Computed values

Ga₂O₃ in the amorphous phase, O atom (bonded to 3 Ga; 2.43 Å from the defect) at interstitial H (charge -1; as H on metal; nearest metals Ga at 1.7 Å, Ga at 1.8 Å, Ga at 2.6 Å, Ga at 3.2 Å and Ga at 3.4 Å) by LAK on r2SCAN geometries (remark: such values missed their lab check; a learned potential made the glass; usually not the lowest form at this charge) -> ¹⁷O C_Q 5.59 MHz
the Σ11 (110)/(-7 -7 12)[1-10] asymmetric tilt grain boundary in bcc Mo by r2SCAN meta-GGA (remark: not checked against measurements) -> work of separation from the relaxed surface energies of the pristine crystal 4.08 J/m^2, work of separation of the perfect crystal along the grain boundary planes 6.21 J/m^2
wurtzite GaN with B on 20.8% of the cation sites, stress-free, one quasi-random Ga38B10N48 cell, uniform polarization reversal through the layered hexagonal structure by r2SCAN+rVV10 (remark: this method missed its lab check; real films switch at far lower fields) -> intrinsic coercive field from the maximum slope of the switching path, forward 39.0 MV/cm, theoretical intrinsic coercivity from the steepest slope of the polarization-reversal path, backward 37.0 MV/cm
α-cristobalite SiO2(101) with 4.9 single silanols per nm², band of the O-H stretch of weakly hydrogen-bonded OH bonded to Si (one mode per cell) at the reacting site after the step O-H* + HfCp(NMe2)3 → O-Hf(C5H5)(NMe2)2* + HNMe2, 1.6 nm² cell by r2SCAN+rVV10 (remark: such values missed their lab check in r2SCAN+rVV10; the product may have lower forms; rough for a hydrogen-bonded group) -> fundamental frequency in the Morse oscillator model 3519 1/cm